Computed values

Q: What does OFR2 give for antimony substituting for phosphorus (Sb_P) in AuLiP2 [C2/m, No. 12] (dopant: Sb, 3.12%)?
A: The calculated maximum gap around the Fermi energy is 0.329 eV and the calculated HOMO-LUMO energy gap ΔE_HL is 0.329 eV.

Q: What does MS1 give for SnAl3Sr2 [R-3m, No. 166]?
A: The density of states N(E) averaged over approximately E_F ± 0.4 eV is 0.403 states/eV per atom.